Calculated properties

crystal, space group, theory, volume [Å³ per atom]
Al6P3AsSb2, "P3m1, #156", r2SCAN, 24